Crystal & Space group & System & Functional & Result \\
\hline
orthorhombic Sc3Hf2AlRh6 & Immm, orthorhombic & -2.4% biaxial strain in the (010) plane & MACE-MPA-0 (machine-learned potential) & energy relative to the unstrained cell 9.449 meV/atom; mean in-plane stress, positive in tension -3.769 GPa \\
tetragonal MnFe2Al3 & P4/mmm, tetragonal & - & GGA-PBEsol & magnetic moment 0.53 μB per atom \\